DFT results

crystal; symmetry; system; method; remark; result
TiNiSi4; P4/mmm; under biaxial strain of -0.8% in the (100) plane; SevenNet-0 (machine-learned potential); -; "energy relative to the unstrained cell 0.948 meV/atom; mean in-plane stress, positive in tension -1.274 GPa"
SrCaYAgSe4; P2/m; under biaxial strain of +0.8% in the (001) plane; r2SCAN; -; "energy relative to the unstrained cell 0.977 meV/atom; mean in-plane stress, positive in tension 0.736 GPa"
ordered Ge0.5Si0.5O2; Cmmm; under biaxial strain of -1% in the (001) plane; GAM; -; "energy relative to the unstrained cell 2.266 meV/atom; mean in-plane stress, positive in tension -3.479 GPa"
Ti2AlC; R-3m; under biaxial strain of -1% in the (11-20) plane; PET-OMat-S (machine-learned potential); -; "energy relative to the unstrained cell 2.704 meV/atom; mean in-plane stress, positive in tension -3.127 GPa"
Sn2Ge3S2Se3; R3m; [0001] axis strained uniaxially by -0.75%; PBEsol; doubtful: it relaxed to a cell whose proportions differ from the given one's by over 8%; "energy relative to the unstrained cell 0.162 meV/atom; uniaxial stress, positive in tension -0.316 GPa"
Li2O; Fm-3m; [001] axis strained uniaxially by +0.5%; WC; -; "energy relative to the unstrained cell 0.103 meV/atom; uniaxial stress, positive in tension 0.984 GPa"
CaO2; Pna2_1; under biaxial strain of -2% in the (001) plane; r²SCAN+D3(BJ)-ATM; -; "energy relative to the unstrained cell 5.131 meV/atom; mean in-plane stress, positive in tension -3.367 GPa"
TiMnRhGe; F-43m; under biaxial strain of +1.6% in the (001) plane; r2SCAN; -; "energy relative to the unstrained cell 8.353 meV/atom; mean in-plane stress, positive in tension 6.259 GPa"
CuAlSe2; P4_2/m; under biaxial strain of +0.75% in the (001) plane; PBEsol; -; "energy relative to the unstrained cell 0.260 meV/atom; mean in-plane stress, positive in tension 0.216 GPa"
wurtzite BP; P63mc; +1% biaxial strain in the (10-10) plane; PBEsol+D3(BJ); -; "energy relative to the unstrained cell 3.200 meV/atom; mean in-plane stress, positive in tension 4.369 GPa"
Nb; -; under biaxial strain of +1% in the (001) plane; GFN1-xTB (tight binding); -; "energy relative to the unstrained cell 1.755 meV/atom; mean in-plane stress, positive in tension 1.319 GPa"
LuCuO2; R-3m; under biaxial strain of -1% in the (10-10) plane; r²SCAN+D3(BJ)-ATM; -; "energy relative to the unstrained cell 2.721 meV/atom; mean in-plane stress, positive in tension -3.063 GPa"
InAl4SbAs4; R3m; +1% biaxial strain in (11-20), no Poisson relaxation; PET-OMAD-S (machine-learned potential); -; "energy relative to the unstrained cell 2.181 meV/atom; mean in-plane stress, positive in tension 1.375 GPa"
Cs4TlBr5; I4; +1% biaxial strain in the (001) plane; LDA; -; "energy relative to the unstrained cell 1.438 meV/atom; mean in-plane stress, positive in tension 0.558 GPa"
ordered Hf1.5Ti0.5Rh; P4mm; under biaxial strain of -0.75% in the (001) plane; PET-OMAD-S (machine-learned potential); -; "energy relative to the unstrained cell 1.130 meV/atom; mean in-plane stress, positive in tension -1.362 GPa"
SrSnO3; Imma; +2.25% [010]/[100] shear strain; r2SCAN; -; "energy relative to the unstrained cell 1.172 meV/atom; shear stress 1.313 GPa"